Compound, Symmetry, System, Theory, Phonon frequency at which cumulative κ_lat reaches 50% of the total [cm^-1], Phonon frequency at which cumulative κ_lat reaches 90% of the total [cm^-1]
FeSbO4, Cmmm, at 300 K, r2SCAN+U, 108, 271
MnTeSe4, C2/m, at 600 K, r2SCAN+rVV10, 46, 103